Calculated properties

AlB2-type LuB2 (space group P6/mmm); r²SCAN (remark: doubtful); C13 76.34 GPa
ScInAl2N4 (space group R3m); PBEsol; C13 94.82 GPa; C33 487.6 GPa; C44 125.1 GPa; ν_VRH 0.241; longitudinal acoustic velocity (polycrystalline average) 8.589 km/s; speed of sound (shear waves, polycrystal) 5.016 km/s
tetragonal zirconium dihydride; PBEsol; C13 113.8 GPa; C33 158.9 GPa; C44 36.34 GPa; ν_VRH 0.386; longitudinal acoustic velocity (polycrystalline average) 5.704 km/s; speed of sound (shear waves, polycrystal) 2.459 km/s
silicon diselenide (space group P41212, No. 92); PBEsol; C13 15.23 GPa; C33 27.84 GPa; C44 27.15 GPa; ν_VRH 0.201; longitudinal acoustic velocity (polycrystalline average) 3.283 km/s; speed of sound (shear waves, polycrystal) 2.009 km/s
InCu2Sn (space group P-6m2); PBEsol; C13 65.73 GPa; C33 151.2 GPa; C44 56.92 GPa; Drude plasma energy ħω_p averaged over directions 7.880 eV; Drude plasma frequency for light polarized in the basal plane 8.335 eV; free-carrier plasma energy in the c direction 6.879 eV
VHfB2 (space group P4/mmm, No. 123); PBEsol; C13 65.00 GPa; C33 473.3 GPa; C44 84.08 GPa; Drude plasma energy ħω_p averaged over directions 5.910 eV; Drude plasma frequency for light polarized in the basal plane 5.871 eV; free-carrier plasma energy in the c direction 5.986 eV
MoWC (space group R3m, No. 160); PBEsol; C13 226.1 GPa; C33 559.1 GPa; C44 117.2 GPa; Drude plasma energy ħω_p averaged over directions 6.247 eV; Drude plasma frequency for light polarized in the basal plane 6.668 eV; free-carrier plasma energy in the c direction 5.306 eV
AlRhRuNb (space group P4mm, No. 99); PBEsol; C13 192.4 GPa; C33 306.2 GPa; C44 110.7 GPa; Drude plasma energy ħω_p averaged over directions 4.862 eV; Drude plasma frequency for light polarized in the basal plane 5.019 eV; free-carrier plasma energy in the c direction 4.532 eV